{"formula": "amorphous indium gallium zinc oxide with an atomic ratio of In:Ga:Zn = 3:2:1", "case": "O atom (bonded to 1 In, 1 Ga and 1 Zn; 3.91 Å from the defect) at interstitial H (charge -1; as a hydroxyl; nearest metals Ga at 2.5 Å, In at 2.6 Å, Zn at 2.6 Å, Zn at 3.0 Å and In at 3.1 Å)", "xc": "HSE06 on r2SCAN geometries", "remark": "such values missed their lab check; a learned potential made the glass; it may ionize in a larger cell; metals trap two of the electrons, and in HSE06 such forms are almost never as stable as charge +1; includes a lasting rearrangement of the glass", "¹⁷O QCC (C_Q) [MHz]": 5.35}
{"formula": "amorphous Ga-Zn oxide (Ga:Zn = 2:1)", "case": "O atom (bonded to 2 Ga and 1 Zn; 3.89 Å from the defect) at interstitial H (charge +1; as a hydroxyl; nearest metals Ga at 2.3 Å, Ga at 2.4 Å, Ga at 2.6 Å, Zn at 2.6 Å and Zn at 3.0 Å)", "xc": "HSE06 on r2SCAN geometries", "remark": "such values missed their lab check; a learned potential made the glass", "¹⁷O QCC (C_Q) [MHz]": 5.89}